Calculated properties

Task: estimate the r²SCAN result for Cs1 Pb1 Rh3 Se2 (R-3m, #166).
Answer: enthalpy of formation -0.39 eV atom⁻¹

Task: estimate the r²SCAN result for Cs1 Pb4 Pd1 (I4/mcm, #140).
Answer: net spin moment 0.00 Bohr magnetons per atom

Q: What does r2SCAN+U give for Mg1 O3 V1 (P-1, #2)?
A: The enthalpy of formation is -2.73 eV atom⁻¹.

Q: What does r2SCAN+rVV10 give for F5 Pd1 Rb3 (P4/mbm, #127)?
A: The enthalpy of formation is -2.51 eV atom⁻¹.

Task: estimate the r2SCAN+U result for F6 Fe2 Li1 (P312, #149) (remark: the magnetic order is undecided).
Answer: net spin moment 0.00 Bohr magnetons per atom

Task: estimate the HSE06 result for B1 La1 S3 (Pna21, #33).
Answer: enthalpy of formation -1.49 eV atom⁻¹

Q: What does r²SCAN give for Mn2 Pt2 Rh1 (I4/mmm, #139)?
A: The calculated band gap Eg is 0.00 eV.

Q: What does r2SCAN+rVV10 give for Cr2 Mn1 O6 (P42/mnm, #136)?
A: The maximum local magnetic moment is 2.55 μB, the magnetic polarization J is 0.98 T, the abs((N_↑ − N_↓)/(N_↑ + N_↓)) at EF is 100 % and the energy gain of the FM state over the most stable alternative spin configuration is 13.7 meV per magnetic atom.

Q: What does r²SCAN give for CaBeSi (I41md)?
A: The calculated band gap Eg is 0.00 eV.

Task: estimate the r2SCAN+U result for Cr2 Li4 O7 Tc1 (P1, #1).
Answer: cell volume per atom 8.7 Å^3/atom

In the lab, Fe2O3 (α, corundum, R-3c) shows an ordered moment of 5 μB (for Fe). In the lab, Fe2O3 (γ, spinel, Fd-3m) shows a saturation magnetisation of 0.52 T (293 K).
Q: What does PBE give for Fe2O3 (C2)?
A: The maximum local magnetic moment is 3.51 μB, the magnetic polarization J is 0.53 T, the abs((N_↑ − N_↓)/(N_↑ + N_↓)) at EF is 6 % and the energy gain of the FM state over the most stable alternative spin configuration is -258 meV per magnetic atom.

Q: What does r²SCAN give for Ge4 Li1 Mg2 Mn5 (P4mm, #99)?
A: The crystallographic density Dx is 5.07 g cm⁻³, the energy relative to competing phases is 21 meV/atom, the cohesive energy is 3.30 eV atom⁻¹ and the density of states at the Fermi energy is 0.38 per eV per atom.